Calculated properties

## the second transition state in the aqueous cleavage of the Ti-N bond of Ti(OH)3-NHTi(OH)3 (a cluster model of the oxidised surface of a nitride of Ti) by NH2OH (by its O), 3 further explicit waters, etchant at 1 mol/L, a path on which the metal first binds the new group; at this point: H transfer
ωB97M-V/SMD//B3LYP-D4 results
Ti-N WBO (bond to leaving group): 0.43
IAO net charge q(Ti) of the central atom: 1.38 e
intrinsic atomic orbital (IAO) charge of the departing nitrogen: -0.95 e

## first intermediate in the aqueous cleavage of the Ti-N bond of Ti(OOH)(OH)2-NHTi(OH)3 (a cluster model of titanium nitride in peroxide) by HF2⁻, 3 further explicit waters, etchant at 1 mol/L, a path on which the metal first binds the new group; at this point: with the bond whole and a new group other than water on the metal
ωB97M-V/SMD//B3LYP-D4 results
Ti-N WBO (bond to leaving group): 0.42
IAO net charge q(Ti) of the central atom: 1.40 e
intrinsic atomic orbital (IAO) charge of the departing nitrogen: -0.94 e
WBI of the newly formed Ti–F bond: 0.57

## first intermediate in the aqueous cleavage of the Ti-N bond of Ti(OOH)(OH)2-NHTi(OH)3 (a cluster model of titanium nitride in peroxide) by HO2⁻ (keeping its O-O bond), 3 further explicit waters, etchant at 1 mol/L, a path on which the metal first binds the new group; at this point: with the bond whole and a new group other than water on the metal
ωB97M-V/SMD//B3LYP-D4 results
Ti-N WBO (bond to leaving group): 0.44
IAO net charge q(Ti) of the central atom: 1.35 e
intrinsic atomic orbital (IAO) charge of the departing nitrogen: -0.97 e

## Ti(OH)$_3$-NHTi(OH)$_3$ in water, before any attack on the bond shown by the dash, its lowest tautomer has a proton moved
ωB97M-V/SMD//B3LYP-D4 results
Ti-N WBO (bond to leaving group): 0.47
IAO net charge q(Ti) of the central atom: 1.41 e
intrinsic atomic orbital (IAO) charge of the departing nitrogen: -0.95 e
HOMO energy: -11.114 eV
ε$_{LUMO}$ (orbital may be diffuse): 0.473 eV

## the first intermediate in the aqueous cleavage of the Ti-N bond of Ti(OH)3-NH2 (a cluster model of the oxidised surface of a nitride of Ti) by H3PO4, 3 further explicit waters, etchant at 1 mol/L, a path on which the metal first binds the new group; at this point: with the bond whole and a new group other than water on the metal
ωB97M-V/SMD//B3LYP-D4 results
Ti-N WBO (bond to leaving group): 0.38
IAO net charge q(Ti) of the central atom: 1.43 e
intrinsic atomic orbital (IAO) charge of the departing nitrogen: -0.79 e

## second intermediate in the aqueous cleavage of the Ti-N bond of Ti(OH)3-NH2 (a cluster model of the oxidised surface of a nitride of Ti) by H3PO4, 3 further explicit waters, etchant at 1 mol/L, a path on which the metal first binds the new group; at this point: with the bond whole and a new group other than water on the metal
ωB97M-V/SMD//B3LYP-D4 results
Ti-N WBO (bond to leaving group): 0.42
IAO net charge q(Ti) of the central atom: 1.46 e
intrinsic atomic orbital (IAO) charge of the departing nitrogen: -0.77 e

## Ti(NH$_2$)$_3$-NHTi(NH$_2$)$_3$ in water, before any attack on the bond shown by the dash, its lowest tautomer has a proton moved
ωB97M-V/SMD//B3LYP-D4 results
Ti-N WBO (bond to leaving group): 1.61
IAO net charge q(Ti) of the central atom: 1.23 e
intrinsic atomic orbital (IAO) charge of the departing nitrogen: -0.86 e
HOMO energy: -8.664 eV
ε$_{LUMO}$ (orbital may be diffuse): 0.564 eV

## second intermediate in the aqueous cleavage of the Ti-N bond of Ti(OOH)(OH)2-NHTi(OH)3 (a cluster model of titanium nitride in peroxide) by H3PO4, 3 further explicit waters, etchant at 1 mol/L, a path on which the metal first binds the new group; at this point: with the bond whole and a new group other than water on the metal
ωB97M-V/SMD//B3LYP-D4 results
Ti-N WBO (bond to leaving group): 0.52
IAO net charge q(Ti) of the central atom: 1.48 e
intrinsic atomic orbital (IAO) charge of the departing nitrogen: -0.93 e